We ran HSE06 on r²SCAN geometries on an O atom (bonded to 1 In and 2 Ga; 2.62 Å from the defect) at interstitial H (charge +1; as a hydroxyl; nearest metals Zn at 2.5 Å, In at 2.8 Å, In at 2.8 Å, Ga at 3.0 Å and In at 3.1 Å) in amorphous InGaZnO4 generated with a cooling rate of 270 K/ps (remark: such values missed their lab check; a learned potential made the glass) and found that its quadrupole coupling C_Q of ¹⁷O is 5.46 MHz.